Simulation summary

HSE06 on r2SCAN+rVV10 geometries predicts that α-PbO2-structured TiO2 with 2 Lu replacing Ti and 1 vacant O site for every 12 formula units (most stable of the configurations tested, unstressed) (remark: the same calculation in r2SCAN+rVV10 missed its lab check; the rutile cell can't hold a distortion that may lower it; the α-PbO2-type cell is partly reconstructed; these methods wrongly put other TiO2 phases below rutile; the α-PbO2-type cell's phonons weren't tested) has an energy relative to the rutile phase of -37.0 meV per formula unit.
DFT-LDA gives Ge-substituted anatase TiO2 (1 Ge on Ti sites per 8 formula units) (relaxed to zero stress) (remark: the same calculation in r2SCAN+rVV10 missed its lab check; these methods wrongly put other TiO2 phases below rutile) an energy relative to the rutile phase of -12.0 meV per formula unit.
GGA-PBEsol predicts that α-PbO2-structured TiO2 with 2 B replacing Ti and 1 vacant O site for every 16 formula units (most stable of the configurations tested, unstressed) (remark: the same calculation in r2SCAN+rVV10 missed its lab check; these methods wrongly put other TiO2 phases below rutile; the α-PbO2-type cell's phonons weren't tested) has an energy relative to the rutile phase of 12.9 meV per formula unit.
HSE06 on r2SCAN+rVV10 geometries predicts that TiO2 (anatase, 8 f.u.) with Ti partially replaced by 2 Ga and 1 W (most stable of the configurations tested, unstressed) (remark: the same calculation in r2SCAN+rVV10 missed its lab check; these methods wrongly put other TiO2 phases below rutile) has an energy relative to the rutile phase of -52.1 meV per formula unit.
DFT-LDA predicts that TiO2 (anatase, 16 f.u.) with Ti partially replaced by 1 Al and 1 P (most stable of the configurations tested, unstressed) (remark: the same calculation in r2SCAN+rVV10 missed its lab check; the rutile cell can't hold a distortion that may lower it; these methods wrongly put other TiO2 phases below rutile) has an energy relative to the rutile phase of -21.0 meV per formula unit.
HSE06 on r2SCAN+rVV10 geometries gives Zr-substituted anatase TiO2 (1 Zr on Ti sites per 8 formula units) (relaxed to zero stress) (remark: the same calculation in r2SCAN+rVV10 missed its lab check; these methods wrongly put other TiO2 phases below rutile) an energy relative to the rutile phase of -93.4 meV per formula unit.
r2SCAN+rVV10 predicts that Y-doped anatase TiO2 with 2 Y substituting for Ti and 1 oxygen vacancy per 16 formula units (most stable of the configurations tested, unstressed) (remark: this method missed its lab check; the rutile cell is partly reconstructed; the rutile cell can't hold a distortion that may lower it; the anatase cell is probably only metastable; these methods wrongly put other TiO2 phases below rutile) has an energy relative to the rutile phase of 7.4 meV per formula unit.
GGA-PBEsol predicts that α-PbO2-structured TiO2 with 1 Ti replaced by B and 1 O replaced by F in a cell of 8 formula units (most stable of the configurations tested, unstressed) (remark: the same calculation in r2SCAN+rVV10 missed its lab check; these methods wrongly put other TiO2 phases below rutile; the α-PbO2-type cell's phonons weren't tested) has an energy relative to the rutile phase of 9.8 meV per formula unit.
r2SCAN+rVV10 gives Be-doped anatase TiO2 with 1 Be substituting for Ti and 1 oxygen vacancy per 16 formula units (most stable of the configurations tested, unstressed) (remark: this method missed its lab check; the rutile cell is partly reconstructed; the rutile cell can't hold a distortion that may lower it; these methods wrongly put other TiO2 phases below rutile) an energy relative to the rutile phase of 28.2 meV per formula unit.
GGA-PBEsol predicts that TiO2 (anatase, 8 f.u.) with Ti partially replaced by 1 Dy and 1 Ta (most stable of the configurations tested, unstressed) (remark: the same calculation in r2SCAN+rVV10 missed its lab check; these methods wrongly put other TiO2 phases below rutile) has an energy relative to the rutile phase of -69.7 meV per formula unit.
HSE06 on r2SCAN+rVV10 geometries gives anatase TiO2:Ta,N (1 Ta replacing Ti, 1 N replacing O, 16-formula-unit cell) (most stable of the configurations tested, unstressed) (remark: the same calculation in r2SCAN+rVV10 missed its lab check; these methods wrongly put other TiO2 phases below rutile) an energy relative to the rutile phase of -98.5 meV per formula unit.
HSE06 on r2SCAN+rVV10 geometries gives brookite TiO2 with 1 Al for Ti and 1 V for Ti in 8 formula units (most stable of the configurations tested, unstressed) (remark: the same calculation in r2SCAN+rVV10 missed its lab check; these methods wrongly put other TiO2 phases below rutile; the brookite cell's phonons weren't tested) an energy relative to the rutile phase of -19.4 meV per formula unit.